First-principles data

Ti2TaNi2Al5 in P4/mbm, (100) face, 4.3-Å-thick slab by r²SCAN -> E_surf 1.92 J/m^2
Ag6Cu5Al in Amm2, neutral vacant Cu site (next to 7 Ag and 5 Cu), supercell size: 36 atoms by r²SCAN -> mean outward displacement of first-shell atoms from the defect site -0.005 Å, largest host-atom relaxation distance 0.085 Å
TiVSi4 in C2/m, (001) face, 21.2-Å-thick slab by HSE06 -> work function 4.30 eV
rhombohedral MoS2, Rh dopant on a Mo site, dopant: Rh, 14.3% by LMBJ -> M_tot per cell 1.073 μ_B, maximum local spin moment 0.258 μ_B
Ti6TaSiC4 in P-6m2, Sc dopant on a Ta site, 1/4 substitution by r²SCAN -> D(E) averaged from about 0.4 eV below to about 0.4 eV above EF 0.424 states/eV per atom
Cd4ZnSe5 in R3m, (11-20) face, 8.5-Å-thick slab by optPBE-vdW -> ionization energy 5.87 eV
W2Pt4Ni3 in C2/m by WC -> D(E) averaged from about 0.2 eV below to about 0.2 eV above EF 0.469 states/eV per atom
Hf2TaS4Se2 in C2/m, two-dimensional structure, 1 layer thick by vdW-DF-cx -> work function 5.25 eV
Hf3Ta3Ir10 in P2/m by SevenNet-0 (machine-learned potential) -> atomic volume 16.1 Å³/atom
ZrTa3Pt2Ge4 in Cm by SevenNet-0 (machine-learned potential) -> max. Γ phonon freq. (computed cell) 240.9 cm^-1
Hf2Ni4ZnGa in P-3m1 by PET-OMat-S (machine-learned potential) -> GH 61.89 GPa, Young's modulus (Voigt–Reuss–Hill average) 164.2 GPa, elastic stiffness constant C11 246.8 GPa, elastic stiffness constant C12 126.8 GPa, elastic stiffness constant C13 105.5 GPa, elastic stiffness constant C33 254.3 GPa
RuPdGa2 in Fm-3m, Co dopant on a Ru site, 1/8 substitution by MACE-MPA-0 (machine-learned potential) -> substitution energy E_sub 0.47 eV